First-principles data

r²SCAN+rVV10//rev-vdW-DF2 run on CO on Co/Si-terminated CoSi(100) with 8.5 preadsorbed SiCl per nm², lateral cell area: 1.17 nm² (remark: the same calculation in rev-vdW-DF2 missed its lab check on clean surfaces; the layer rearranges into a higher form than its reference, and a lower one may exist; the search may have missed a lower arrangement of the layer; the slab's lower magnetic state isn't used) finished: adsorption energy ΔE_ads (exothermic negative) = -1.45 eV, change in adsorption energy relative to the clean surface (positive = weaker binding) = 0.81 eV
LDA run on Al0.75Sc0.25N (wurtzite), Y content 8.33% of cation sites, film orientation (0001), 0% biaxial strain, Al32Sc12Y4N48 simulation cell, one quasi-random structure (remark: not checked against measurements) finished: κ⊥ (static, perpendicular to c, fixed strain) = 10.08, ε∥(0) for E ∥ c at fixed strain = 14.00
PBEsol on HSE06 geometries run on aluminium nitride, O–vacancy defect pair (ON–VAl), charge +1, spin 3/2, about Cs symmetry, nucleus: Al with 4 N at 1.87 to 1.88 Å, 1.88 Å from the atom with the most spin, mean of 2 alike, the higher in isotropic coupling's size of 2 such (remark: a state with opposed spins is lower; the ground state is unsure; the isotropic part lacks core polarization) finished: ²⁷Al isotropic hyperfine coupling constant = -8.60 MHz, ²⁷Al anisotropic hyperfine constant b (A∥ = a + 2b) = 0.37 MHz
TASK run on hydrogen-decorated oxygen vacancy close to the a-Al2O3/bixbyite-In2O3(001) interface, 0.0 Å inside the bixbyite In2O3 layer, measured from interface 1 (remark: one site in one model; the passivant doesn't stay bonded at the defect; a nearby site is lower; a lower state of another sort isn't counted; the same calculation in HSE06 missed its lab check) finished: +3/+1 transition level above the VBM of bixbyite In2O3 = 1.01 eV
ωB97M-V//ωB97X-D3(BJ) run on gaseous Ir(O)H2, name: dihydridooxoiridium finished: Ir 5d weight in the hole orbital created by vertical ionization = 63 %, O 2p weight in the hole orbital created by vertical ionization = 26 %, H 1s weight in the hole orbital created by vertical ionization = 9 %, RMS radius of the orbital vacated by vertical ionization = 1.4 angstrom
rev-vdW-DF2 run on TiCl4 on clean Ta-terminated θ-TaN(0001), 1.12 intact molecules per nm² (remark: partly dissociated, with a bond stretched by over 18%; the surface is metastable, as it has a lower form; at best metastable, as a reacted form is lower in r2SCAN+rVV10) finished: shortest Ti-Ta bond length between adsorbate and surface = 2.65 angstrom
r²SCAN on HSE06 geometries run on MgO (space group Fm-3m), vacancy of Mg, charge -1, spin 1/2, about C4v symmetry, nucleus: Mg with 6 O at 2.02 to 2.15 Å, 2.15 Å from the atom with the most spin, mean of 4 alike (remark: HSE06, which gave the structure, may spread the hole too far) finished: ²⁵Mg nuclear quadrupole coupling constant = 2.51 MHz, net spin within the atom's Voronoi cell = -0.005 electrons
HSE06-D3//r²SCAN+rVV10 run on atomic H adsorbed on a free monolayer of MoS2, with one top S in 16 missing, 0.72/nm² coverage (remark: not checked against measurements) finished: adsorbate binding energy Eb (more negative = stronger binding) = -2.78 eV, energy of adsorption from half an isolated H2 molecule = -0.51 eV
optB88-vdW//rev-vdW-DF2 run on the reaction SiCl2* → SiCl* + Cl* on Si-terminated CoSi2(111) (remark: the same calculation in rev-vdW-DF2 missed its lab check) finished: reaction barrier measured from the adsorbed reactant = 0.73 eV, transition-state energy referenced to the vapour-phase reactant = -1.46 eV
optB88-vdW//rev-vdW-DF2 run on Mo(NH2)Cl5* → Mo(NH)Cl5* + H* on the Mo/N-terminated β-Mo2N(001) surface (remark: this method puts whole depositions too far uphill) finished: reaction energy with each species adsorbed separately = 0.21 eV
PBE0-D3(BJ)/SMD//B3LYP-D4 run on HF-mediated Si–N bond cleavage in the Si(NHSiH3)2(NH2)-NHSiH3 cluster model of SiN_x in water, microsolvated by 3 extra waters, 1 mol/L etchant, associative route (remark: this method missed its lab check; the change with temperature is unreliable; probably overstates the barrier, as another protonated group would leave first; ωB97M-V's Si-N barriers are far below those from measured etch rates) finished: log10(k_Eyring/s⁻¹) per bond at 80 °C with 1 mol/L etchant = 3.7
r²SCAN + spin-orbit coupling + Boltzmann transport with a constant mean free path run on Nb3Al2C (space group P4_132, no. 213), r2SCAN-optimized geometry (remark: not checked against measurements) finished: orbital magnetoresistance with the field perpendicular to the current (three-axis average, field × mean free path = 100 T nm) = 4.2 %, orbital magnetoresistance with the field perpendicular to the current (three-axis average, field × mean free path = 1000 T nm) = 150 %, orbital LMR at B × MFP = 100 T nm (mean of three axes) = 1.5 %, orbital LMR at B × MFP = 1000 T nm (mean of three axes) = 24 %
HSE run on quartz (silicon(IV) oxide) (space group P3_221, no. 154), N interstitial (N_i), total spin moment of 1 μB in the -2 charge state and 0 μB in the -3 charge state, with a metastable structure in the -3 charge state (remark: one charge is never the lowest (negative U); an unsure charge correction) finished: (−2/−3) triple acceptor level above the valence band = 6.73 eV, (−2/−3) triple acceptor level below the conduction band = 1.09 eV
r²SCAN+rVV10 run on Al(111)-supported Co6 cluster, lowest total energy among the structures sampled, no cluster-surface reaction (remark: this method missed its lab check; a larger cell may hold a lower, longer shape; rests on an intact structure that is metastable against reacting with the surface; the reference is hcp Co, though this method puts fcc lower) finished: formation energy per atom relative to the bulk metal = 0.94 eV
r²SCAN-D4//ωB97X-D3(BJ) run on the gas-phase dissociative electron attachment e⁻ + ZnMe(OPh) → ZnMe⁻ + OPh (remark: not checked against measurements) finished: thermochemical threshold at 0 K = 2.30 eV
PBE0-D3(BJ)//ωB97X-D3(BJ) run on dissociative (e,2e) reaction of gas-phase MoF4(OH) leading to neutral MoF3(OH) and the F⁺ ion (remark: not checked against measurements) finished: thermochemical threshold at 0 K = 21.65 eV
ωB97X-D3(BJ) run on gaseous SnF4(NMe3)⁺, doublet, in loosely held pieces, cation of: tetrafluoro(trimethylamine)tin finished: ZPE = 3.495 eV
r²SCAN+rVV10//rev-vdW-DF2 run on cyclo[C(CH(CH3)2)CH2CH2CH(CH3)CHCH](ads) on Ru(0001) (remark: the same calculation in rev-vdW-DF2 missed its lab check) finished: ΔE_form (ref. CH4(g) and H2(g)) = 6.33 eV
GGA-PBEsol run on tetragonal (P42/nmc) HfO2 co-doped with La on 3.12% and Gd on 3.12% of the cation sites, with compensating vacancies on 1.56% of the O sites, σ = 0, single SQS configuration, Hf30LaGdO63 (remark: not checked against measurements; the tetragonal cell is distorted, and is tetragonal only on average) finished: tr(ε∞)/3 = 5.12
optB88-vdW//rev-vdW-DF2 run on trimolybdenum silicide (111) surface (space group Pm-3n, no. 223), outer planes as cut: Mo3/Si/Mo3/Si at depths of 0.0/0.7/1.4/2.1 Å (remark: not checked against measurements) finished: work function φ = 4.27 eV
r²SCAN+rVV10 run on Br2 on Si(100)-(2×1) with each dimer atom capped by a single H, 0.85 intact molecules per nm² (remark: at best metastable, as a reacted form is lower in r2SCAN+rVV10) finished: shortest Br-H bond length between adsorbate and surface = 2.09 angstrom, largest change in d(Br–Br) from the free to the adsorbed molecule = 0.070 angstrom
r²SCAN run on monoclinic HfO2 (space group P21/c), Ir on Hf's site, net spin 0 μB at charge -5 and 1 μB at charge -6, in a metastable form at charge -5 (remark: the same atoms are lower as another defect; an unsure charge correction; one charge would lose its carrier to a band) finished: total mass-weighted distortion ΔQ (-5/-6) = 4.74 amu^½ Å, maximum atomic displacement between charge states -5 and -6 = 0.38 angstrom
rev-vdW-DF2 run on CHCHCHCHCC* → CCHCHCHCC* + H* on Mo(111) (remark: not checked against measurements) finished: reaction energy with each species adsorbed separately = -0.65 eV
harmonic transition-state theory on rev-vdW-DF2 run on the reaction hfac* + HCOOH* → Hhfac* + HCOO* on Ir(111), Hhfac: hexafluoroacetylacetone (enol), hfac: hexafluoroacetylacetonate (remark: this method missed its lab check on barriers; a lower minimum lies just before the saddle) finished: log10(kf/s⁻¹) at 200 °C, per site at unit coverages = 13.0, log10(kf/s⁻¹) at 300 °C, per site at unit coverages = 13.1, log10(kf/s⁻¹) at 400 °C, per site at unit coverages = 13.1